When hexagonal Ca3Sb2P (P-62m, hexagonal) is calculated with SCAN (remark: doubtful), the density of states within about 0.4 eV of the Fermi level is 0.108 states/eV per atom.
When Pd3PtNi6 (Pm) (Pm order with 54% unlike pairs) is calculated with DFT (PBEsol), the density of states within about 0.4 eV of the Fermi level is 1.482 states/eV per atom, the spin polarisation near the Fermi level is -57.96 % and the largest spin moment on one atom is 0.786 μB.
We ran HSE06+D3(BJ) on STe2 (Fmm2) (remark: doubtful) and found that its density of states within about 0.4 eV of the Fermi level is 0.223 states/eV per atom.
We ran SG4 on tetragonal ordered Ba2.5Sr0.5LaIn4 (I4/mmm, tetragonal) and found that its density of states within about 0.4 eV of the Fermi level is 0.739 states/eV per atom.
When monoclinic ordered In0.625Ga0.125Al0.25Sb (Cm, monoclinic) is calculated with DFT (PBEsol), the density of states within about 0.4 eV of the Fermi level is 0.377 states/eV per atom.
We ran DFT-LDA on tetragonal Au9InSn2 (P4/mmm, tetragonal) and found that its density of states within about 0.4 eV of the Fermi level is 0.341 states/eV per atom.
We ran DFT-LDA on monoclinic C16H8Br8GaS4Se8 (C2/c, monoclinic) (-1% axial strain in the [001] direction) and found that its density of states within about 0.4 eV of the Fermi level is 0.072 states/eV per atom.
When orthorhombic CoIn2 (Fddd, orthorhombic) is calculated with mBEEF, the density of states within about 0.4 eV of the Fermi level is 0.812 states/eV per atom.
We ran DFT (PBEsol) on Ti3MoAl2 (Cmmm) and found that its density of states within about 0.4 eV of the Fermi level is 0.626 states/eV per atom.
We ran DFT (r2SCAN) on trigonal Ta3V7FeAl (P3m1, trigonal) (constrained to the Ta3Mn7FeAl lattice) and found that its density of states within about 0.4 eV of the Fermi level is 0.856 states/eV per atom.
We ran DFT (r2SCAN) on tetragonal Ti8AgAuIn6 (I4/mmm, tetragonal) and found that its density of states within about 0.4 eV of the Fermi level is 0.886 states/eV per atom.
When orthorhombic MnAu2In (Pmmm, orthorhombic) is calculated with DFT (r2SCAN), the density of states within about 0.4 eV of the Fermi level is 0.362 states/eV per atom, the largest spin moment on one atom is 4.352 μB and the orbital moment of the most magnetic element is -0.010 μB.
When hexagonal NbW3S4Se4 (P-6m2, hexagonal) (-2% isotropic strain within the (0001) plane) is calculated with TM, the density of states within about 0.4 eV of the Fermi level is 0.253 states/eV per atom.
We ran DFT (PBEsol) on Sc4SbTe3 (Cmmm) and found that its density of states within about 0.4 eV of the Fermi level is 0.648 states/eV per atom and its energy relative to the I4/mmm order is 0.210 meV/atom.
We ran DFT (PBEsol) on orthorhombic ZrTaV4 (I212121, orthorhombic) and found that its density of states within about 0.4 eV of the Fermi level is 1.460 states/eV per atom and its energy relative to the Pmma order is -0.778 meV/atom.
We ran hybrid DFT (HSE06) on trigonal TaNb2MoCo8 (P3m1, trigonal) and found that its density of states within about 0.4 eV of the Fermi level is 0.485 states/eV per atom, its spin polarisation near the Fermi level is -6.02 % and its largest spin moment on one atom is 2.223 μB.